Task: estimate the transition-state theory on rev-vdW-DF2//r2SCAN+rVV10 result for 3-hexyne adsorbed on a-Al<sub>2</sub>O<sub>3</sub> slab with 7.2 surface OH per nm² (1.11 nm² supercell) (remark: not checked against measurements; includes a surface proton's move; one patch of a glass that a learned potential made; the slab has a lower form).
Answer: Arrhenius activation energy of molecular desorption (250 °C) 0.58 eV, log10 of the rate constant of molecular desorption in s⁻¹ (150 °C) 10.0, log10 of the rate constant of molecular desorption in s⁻¹ (250 °C) 11.3, log10 of the rate constant of molecular desorption in s⁻¹ (350 °C) 12.2 and log10 of the rate constant of molecular desorption in s⁻¹ (450 °C) 12.8

Task: estimate the PBEsol result for lutetium-doped wurtzite GaN (16.7% of cation sites) ((0001)-oriented film at +1% biaxial strain, single Ga<sub>40</sub>Lu<sub>8</sub>N<sub>48</sub> special quasirandom structure) (remark: not checked against measurements).
Answer: lattice constant a 3.301 Å and lattice constant c 5.197 Å

Q: What does scalar-relativistic r2SCAN give for a pair of neutral Cl and K atoms in vacuum (lowest-energy electronic state found)?
A: The highest occupied orbital energy (1.6 Å apart) is -3.02 eV, the highest occupied orbital energy (1.8 Å apart) is -4.22 eV, the highest occupied orbital energy (2 Å apart) is -5.02 eV and the highest occupied orbital energy (2.2 Å apart) is -5.36 eV.

Task: estimate the r2SCAN result for an In atom (bonded to 5 O; 3.88 Å from the defect) at interstitial H (charge +1; as a hydroxyl; nearest metals Zn at 2.4 Å, Zn at 2.5 Å, In at 2.7 Å, Ga at 3.5 Å and In at 3.6 Å) in low-density a-InGaZnO<sub>4</sub> model with ρ = 5.24 g·cm⁻³ (remark: such values missed their lab check, which had only other elements; a learned potential made the glass).
Answer: quadrupole coupling C_Q of ¹¹⁵In 130 MHz and field-gradient asymmetry η 0.43

Task: estimate the ωB97X-D3(BJ) result for gaseous La(iPrCp)3⁺ (doublet, rearranged, cation of: tris(isopropylcyclopentadienyl)lanthanum).
Answer: Hirshfeld charge on the La atom 0.53 e and Hirshfeld spin population on the La atom 0.01

Task: estimate the RPBE on PBEsol geometries result for the Al monovacancy at a 1/2⟨110⟩ dislocation whose line makes an angle of 60° with its Burgers vector in aluminium in Fm-3m, no. 225 (b = 1/2⟨110⟩, line direction ⟨110⟩, slip plane (111), defect spacing of 8.5 Å along the line) (remark: the same calculation in r2SCAN missed its lab check).
Answer: binding energy to the dislocation (positive if they attract) 0.19 eV

Task: estimate the transition-state theory on r2SCAN+rVV10 result for the reaction Si3H8(g) + H* → SiH3* + Si2H6(g) (exchange with a surface group; the molecule's Si atom gives one of its own H atoms to the leaving group, and takes the surface's) at a surface Si atom on H-covered Si(001)-2×1, strained by +3.0% in its plane (2.51 nm² cell) (remark: not checked against measurements).
Answer: log10 of the rate of crossing the barrier in s⁻¹ (from the gas at 1 Torr, per free site, 400 °C) -10.1, log10 of the rate of crossing the barrier in s⁻¹ (from the gas at 1 Torr, per free site, 600 °C) -7.5, log10 of the rate of crossing the barrier in s⁻¹ (from the gas at 1 Torr, per free site, 800 °C) -5.8, log10 of the rate of crossing the barrier in s⁻¹ (from the gas at 1 Torr, per free site, 1000 °C) -4.6, log10 of the rate constant of crossing the barrier in s⁻¹ (from the adsorbed state, 400 °C) -1.3 and log10 of the rate constant of crossing the barrier in s⁻¹ (from the adsorbed state, 600 °C) 1.9

Task: estimate the PBE0-D3(BJ)//ωB97X-D3(BJ) result for the AsBr⁺ + Cl + 2e⁻ channel in electron ionization of gaseous AsClBr (remark: not checked against measurements).
Answer: thermochemical threshold energy at 0 K 11.96 eV

Q: What does r2SCAN+rVV10//rev-vdW-DF2 give for CH2C(C)C(C)CHCHCC adsorbed on Ru(0001) (remark: the same calculation in rev-vdW-DF2 missed its lab check)?
A: The formation energy (against CH4(g) and H2(g)) is 10.28 eV.

Task: estimate the r2SCAN on r2SCAN+rVV10 geometries result for a surface O atom (bonded to H, O and Hf; donating an H bond to F; 0.2 Å below the adsorbate-free surface's top heavy atom) beside reacted XeF2 (split into Xe (on Hf) and 2 × F (on Hf)) on HfO<sub>2</sub>(-111) (monoclinic, hydroxylated, 2.3 terminal OH nm⁻² + 2.3 bridging OH nm⁻²) (surface concentration Γ = 0.76 nm⁻²) (remark: other products may be lower; less sure, as electrons probably drifted into a level that the hole pulls down).
Answer: Bader charge of O (with the core hole, counting its charge) -0.48 e

Q: What does B2GP-PLYP-D3(BJ)//ωB97X-D3(BJ) give for the gas-phase dissociative electron attachment e⁻ + Ru(CO)3(tBu-dad) → Ru(CO)2(tBu-dad)⁻ + CO (tBu-dad: 1,4-di-tert-butyl-1,4-diazabutadiene) (remark: not checked against measurements; spin-contaminated)?
A: The thermochemical threshold energy at 0 K is -0.63 eV.

Task: estimate the HSE06 result for Sn in an interstitial position in 4H-carborundum (most stable configuration on the diffusion path) (remark: depends on the cell's size; not checked against measurements).
Answer: relaxation volume (charge 0) 24.7 Å³